First-principles data

Compound & Symmetry & Functional & SOC-induced valence-band spin splitting [meV] & Valence-band spin-splitting coefficient α [eV Å] & Conduction-band spin splitting [meV] & Conduction band spin splitting parameter α$_{c}$ [eV Å] \\
\hline
K2AsP2 & Fmmm & r2SCAN with spin–orbit coupling & 0.00 & 0.00 & 0.00 & 0.00 \\
triclinic SiSCl & P$\bar{1}$, #2 & r2SCAN with spin–orbit coupling & 0.00 & 0.00 & 0.00 & 0.00 \\